Computed values

crystal, system, theory, remark, change in adsorption energy from the clean surface (positive if weaker) [eV]
N2H4 adsorbed on Ru(10-15) precovered with 1.8 (Cp) per nm², 1.69 nm² cell, optB88-vdW//rev-vdW-DF2, the same calculation in rev-vdW-DF2 missed its lab check on clean surfaces; the clean surface's cell may differ in width, 0.34